Calculated properties

WMoTe4 (P21/m), neutral Mo-on-Te antisite (site 1 of 4), 24-atom cell, from the pure elements / rVV10 / defect formation energy 3.3 eV
ordered Ge0.1Si0.9 (R3m), neutral missing Si atom (site 6 of 9), 40-atom cell, Ge-rich growth conditions / PBE (remark: doubtful: it includes the strain energy of another functional's geometry) / defect formation energy 3.1 eV
Pb4S2SeTe (R3m), neutral S on the Se site, -2% biaxial (0001) strain, 32-atom supercell, elemental reference states / PET-OMat-S (machine-learned potential) / defect formation energy 0.0 eV
B3P2As (I-4m2), neutral B vacancy (next to 2 As and 2 P), 30-atom cell, from the pure elements / PBEsol / defect formation energy 3.0 eV
ordered Sn0.2Si0.8C (P3m1), neutral missing Sn atom, 40-atom host supercell, chemical potentials taken from the elemental phases / PBEsol / defect formation energy 4.2 eV
Hf2NP (R-3m), neutral Hf interstitial, 28-atom cell, from the pure elements / PBE (remark: doubtful) / defect formation energy 7.8 eV
Zr3CN2 (P-1), neutral missing N atom (site 3 of 3), 24-atom host supercell, chemical potentials taken from the elemental phases / PBE / defect formation energy 3.2 eV
Ga4TeSe3 (P3m1), neutral Se vacancy (site 1 of 3), 32-atom cell, from the pure elements / PBE+D3(BJ) (remark: doubtful) / defect formation energy 3.1 eV
4H-BaMnO3, neutral missing Mn atom, 40-atom host supercell, chemical potentials taken from the elemental phases / BLYP (remark: not the ground state; doubtful: it includes the strain energy of another functional's geometry) / defect formation energy 5.6 eV
3R-ScCuO2, neutral missing Cu atom, 28-atom host supercell, chemical potentials taken from the elemental phases / PBEsol / defect formation energy 1.3 eV
YSc2In2N5 (R-3m), neutral In on the Sc site, 30-atom host supercell, chemical potentials taken from the elemental phases / PET-OMat-S+D3(BJ) (machine-learned potential) / defect formation energy 4.5 eV
LuScSi2O7 (C2), neutral missing O atom (site 1 of 4), 33-atom host supercell, chemical potentials taken from the elemental phases / MACE-MPA-0 (machine-learned potential) / defect formation energy 6.4 eV